First-principles data

| compound | system | theory | remark | Bader atomic charge q(C) in the electronic ground state [e] | QTAIM charge of C in the presence of the core hole, including the hole's charge [e] | ΔN<sub>Bader</sub> of the adsorbate (core-hole state minus ground state, overestimates charge transfer) | max–min spread in initial-state C 1s chemical shifts among like atoms [eV] |
|---|---|---|---|---|---|---|---|
| (0001) surface of α-quartz (SiO<sub>2</sub>) with 9.7 geminal silanol groups per nm² | C atom (in C8H26N4Sn; bonded to 3 H and N; one of 8 alike) of reacted Sn(NMe2)4 (turned into C8H26N4Sn (with H2 from the slab, on O)), coverage 0.70 × 10¹⁴ cm⁻² | r2SCAN on r2SCAN+rVV10 geometries | other products may be lower | 0.27 | -0.79 | 0.10 | 0.52 |